EAM (force field) predicts that AlCu in P-6m2 (-1.5% uniaxial strain along [0001]) has a strain energy of 1.733 meV/atom and a σ (uniaxial, tension positive) of -2.797 GPa. DFT-LDA gives rock-salt yttrium nitride (-1.5% uniaxial strain along [110]) a strain energy of 3.207 meV/atom and a σ (uniaxial, tension positive) of -4.963 GPa. r2SCAN meta-GGA predicts that As3BGa2 in P3m1 (+2% biaxial strain in the (0001) plane, other dimensions held) has a strain energy of 9.561 meV/atom and a mean in-plane normal stress in the tension-positive convention of 3.750 GPa. MACE-MPA-0 (machine-learned potential) gives a two-dimensional crystal of chromium triiodide (+3% biaxial strain in its plane) a strain energy of 8.986 meV/atom and an average in-plane stress (tensile positive) of 0.834 N/m. rev-vdW-DF2 gives MoSe2Te2W in P3m1 (+2% biaxial strain in the (0001) plane, other dimensions held) (remark: doubtful) a strain energy of 10.06 meV/atom. PET-OMAD-S+D3(BJ) (machine-learned potential) gives ordered W0.5Mo0.5Se2 in Pmmn (-1.5% uniaxial strain along [001]) a strain energy of 2.564 meV/atom and a σ (uniaxial, tension positive) of -2.893 GPa. MACE-MPA-0 (machine-learned potential) gives C7NbTa6 in Immm (+1% biaxial strain in the (001) plane) a strain energy of 4.781 meV/atom and a mean in-plane normal stress in the tension-positive convention of 6.715 GPa. GFN1-xTB (tight binding) predicts that Al2PAs in P3m1 (+1.5% biaxial strain in the (0001) plane, other dimensions held) has a strain energy of 4.819 meV/atom and a mean in-plane normal stress in the tension-positive convention of 2.301 GPa. rigid-ion Morse (force field) gives BST50 in P4/mmm (+2.4% biaxial strain in the (100) plane) a strain energy of 9.343 meV/atom and a mean in-plane normal stress in the tension-positive convention of 4.839 GPa. DFT (PBEsol) gives Cd2InGa3O8 in R-3m (+2.4% biaxial strain in the (0001) plane) a strain energy of 10.71 meV/atom and a mean in-plane normal stress in the tension-positive convention of 6.041 GPa. DFT-LDA predicts that wurtzite CuCl in P63mc (-1.5% biaxial strain in the (0001) plane) has a strain energy of 1.648 meV/atom and a mean in-plane normal stress in the tension-positive convention of -0.957 GPa. MACE-MPA-0 (machine-learned potential) gives Hf4N7Ti3 in R-3m (+4.5% uniaxial strain along [0001], other dimensions held) a strain energy of 27.45 meV/atom and a σ (uniaxial, tension positive) of 17.33 GPa. PET-OMAD-S (machine-learned potential) predicts that cubic STO (-2% uniaxial strain along [001]) has a strain energy of 4.542 meV/atom and a σ (uniaxial, tension positive) of -6.339 GPa. DFT (PBE) gives Cd3Pt3SbSn in Pm (+1% biaxial strain in the (100) plane) a strain energy of 0.978 meV/atom and a mean in-plane normal stress in the tension-positive convention of 0.880 GPa. DFT (PBE) gives wurtzite zinc sulphide (+1.2% shear strain between [11-20] and [1-100]) a strain energy of 0.264 meV/atom and a τ of 0.383 GPa. DFT (PBE) predicts that SnSi3CGe3 in Cm (-2.25% biaxial strain in the (001) plane, other dimensions held) (remark: doubtful) has a strain energy of 12.80 meV/atom.